Q: What does HSE06 give for ordered Ga0.5Al0.5Se in I4/mcm (biaxially strained by +1% in the (001) plane)?
A: The calculated direct gap E_g,dir is 0.739 eV, the energy relative to the unstrained structure is 0.828 meV per atom and the average in-plane normal stress (+ tensile, − compressive) is 0.595 GPa.

Task: estimate the WC result for Pb2AlNbO6 in Fm-3m.
Answer: calculated direct gap E_g,dir 2.622 eV

Task: estimate the AM05 result for Ba2Sr2Se3Te in Pmmm (-1% biaxial strain in the (001) plane).
Answer: calculated direct gap E_g,dir 2.082 eV

Task: estimate the r2SCANh result for BaPdO3 in P63mc.
Answer: calculated direct gap E_g,dir 3.137 eV